According to HSE06, RbCa2Cl5 (100) (Immm, #71) (thickness t = 10.5 Å) has an E_vac − E_CBM of 1.73 eV.
According to HSE06, ordered Mg0.5Hg0.5S (11-20) (R-3m, #166) (thickness t = 5.9 Å) has an E_vac − E_CBM of 3.30 eV.
At the MS1 level, a neutral Hf antisite on the Zr site (Hf_Zr) in a sheet of ordered Hf0.6Zr0.4Se2 (30 atoms per supercell) shows an E_vac − E_CBM of 4.99 eV.
At the HISS level, MgIn2Po4 (101) (I-42m, #121) (thickness t = 17.1 Å) shows an E_vac − E_CBM of 4.46 eV.
At the HSE12 level, a neutral Te antisite on the S site (Te_S) (site 1 of 4) in a sheet of Sb6S4Te5 (30 atoms per supercell) (remark: doubtful) shows an E_vac − E_CBM of 4.02 eV.
According to HSE06, a slab cut parallel to the (010) plane of yttrium orthoaluminate (YAlO3) (approximately 11 Å thick, indexed in the unit cell of the ordered structure) has an E_vac − E_CBM of 1.91 eV.
At the HSE06+D3 level, a freestanding sheet of GaSBr (Pmn21, #31) (2L) shows an E_vac − E_CBM of 3.97 eV.
At the LDA level, the (10-10) surface of CaO (P63/mmc) (10.3 Å film) shows an E_vac − E_CBM of 1.73 eV. In experiments on CaO (Fm-3m), the electron affinity is 1 eV.
According to HSE06, the (100) surface of ScSeS (P-1) (14.9 Å film) has an E_vac − E_CBM of 3.47 eV.
According to LDA, the (11-20) surface of CaAlSiH (P3m1) (8.2 Å film) has an E_vac − E_CBM of 3.82 eV.
At the revTPSS level, the (010) surface of KCNS (Pbcm) (6.6 Å film) shows an E_vac − E_CBM of 1.58 eV.
At the r²SCAN+D3(BJ) level, a freestanding sheet of Na2PtI6 (R-3, #148) (2L) shows an E_vac − E_CBM of 5.01 eV.
According to r2SCAN, the (11-20) surface of Cd3ZnS3Te (R3m) (12.4 Å film) has an E_vac − E_CBM of 4.52 eV.
At the LDA level, a slab cut parallel to the (100) plane of Na3H2I (ca. 9 Å thick, in the ordered crystal's own setting, outermost Na sites occupied by K) shows an E_vac − E_CBM of 1.16 eV.
At the r2SCAN level, the (110) surface of In2SbBi (I-42d) (9.4 Å film) shows an E_vac − E_CBM of 3.85 eV.
According to r²SCAN+SOC, the (11-20) surface of CsLaSTe (R3m) (11.2 Å film) has an E_vac − E_CBM of 2.10 eV.
According to r²SCAN+D3(BJ), a freestanding sheet of ZrTeSe4 (P2/m, #10) (1-layer slab) has an E_vac − E_CBM of 4.69 eV.
According to r2SCAN, Tl2SeBr6 (101) (I4/m, #87) (thickness t = 11.8 Å) has an E_vac − E_CBM of 4.81 eV.
According to HSE06, the (010) surface of CuCdAlS3 (Cm) (5.7 Å film) has an E_vac − E_CBM of 3.71 eV.
At the r2SCAN level, MgCd2SSe2 (100) (Cmc21, #36) (thickness t = 18.9 Å) shows an E_vac − E_CBM of 4.20 eV.
At the TASK level, a freestanding sheet of ordered MgBr0.5I1.5 (Pm, #6) (1-layer slab) shows an E_vac − E_CBM of 0.99 eV.
According to N12, RbAlS2 (110) (Ama2, #40) (thickness t = 13.1 Å) has an E_vac − E_CBM of 2.17 eV.
At the PBEsol+D3 level, the (010) surface of BaHOBr (Pnma) (4.3 Å film) shows an E_vac − E_CBM of 2.00 eV.
At the LDA level, the (001) surface of CaMgGe (Pnma) (4.1 Å film) shows an E_vac − E_CBM of 2.25 eV.